Simulation summary

compound & space group & case & functional & remark & result \\
\hline
intermetallic YNiAl$_4$ & P2$_1$/m & v$_\text{Ni}$[0], 24-atom supercell & PBEsol & - & density of states within about 0.4 eV of the Fermi energy 0.342 states/eV per atom \\
In$_2$AlPAs$_2$ & P$\bar{3}$m1 & P$_\text{i}$[0], 24-atom supercell & TASK & - & density of states within about 0.4 eV of the Fermi energy 0.180 states/eV per atom \\
gamma′-Pt3Al & - & Bi replacing Al, 1 in 8 & r2SCAN & - & density of states within about 0.4 eV of the Fermi energy 0.531 states/eV per atom \\
intermetallic BaCu$_2$In & R$\bar{3}$m & Sn$_\text{In}$, substitution level 1/8 & PBEsol & - & density of states within about 0.4 eV of the Fermi energy 0.526 states/eV per atom \\
ordered Ba$_{0.5}$Ca$_{0.5}$GaSi & P6$_3$/mmc & v$_\text{Ba}$[0], 36-atom supercell & PBEsol & - & density of states within about 0.4 eV of the Fermi energy 0.324 states/eV per atom \\
Co4PdSe8 & I-4m2 & neutral Se vacancy (4-fold site), 26-atom cell & HSE06 & - & density of states within about 0.4 eV of the Fermi energy 0.302 states/eV per atom \\
Ge$_3$C$_2$ & Imm2 & H$_\text{i}$[0], 30-atom supercell & GFN1-xTB (tight binding) & - & density of states within about 0.4 eV of the Fermi energy 0.098 states/eV per atom \\
niobium molybdenum carbide (NbMo$_3$C$_4$) & Fmm2 & - & PBEsol & - & density of states within about 0.4 eV of the Fermi energy 0.389 states/eV per atom \\
intermetallic Pt$_2$Cu$_3$ & Pm & - & HSE12s & - & density of states within about 0.4 eV of the Fermi energy 0.338 states/eV per atom \\
intermetallic Ru$_2$ZnAl$_3$ & P4/mmm & Mg$_\text{Zn}$, substitution level 1/4 & HSE06 & - & density of states within about 0.4 eV of the Fermi energy 0.223 states/eV per atom \\
intermetallic Co$_2$AuSn & Pmmm & In$_\text{Au}$, biaxial ε$_∥$ = +1% on (100) ≡ {110}_tet, 25% In & HISS & doubtful: it relaxed to a cell whose proportions differ from the given one's by over 8% & density of states within about 0.4 eV of the Fermi energy 0.262 states/eV per atom; spin polarization near the Fermi level -18.10 %; total spin moment m$_s$ of the cell 15.1 μB; maximum atom-resolved spin moment 1.967 μB \\
AgZn5 & P-62m & neutral Zn vacancy (next to 2 Ag and 10 Zn), 36-atom cell & r2SCAN+rVV10 & - & density of states within about 0.4 eV of the Fermi energy 0.188 states/eV per atom \\
zirconium tantalum antimonide (Zr$_5$TaSb$_2$) & C2/c & - & BEEF-vdW & - & density of states within about 0.4 eV of the Fermi energy 0.851 states/eV per atom \\
iridium platinum germanide (IrPtGe) & F$\bar{4}$3m & Pd$_\text{Pt}$, substitution level 1/8 & vdW-DF-cx & - & density of states within about 0.4 eV of the Fermi energy 0.347 states/eV per atom \\
La3Pd2Si2N3 & I4/mmm & - & r2SCAN & - & density of states within about 0.4 eV of the Fermi energy 0.326 states/eV per atom \\
hafnium titanium germanide (Hf$_2$TiGe$_2$) & P4/mbm & v$_\text{Hf}$[0], 30-atom supercell & HSE06 & - & density of states within about 0.4 eV of the Fermi energy 0.566 states/eV per atom \\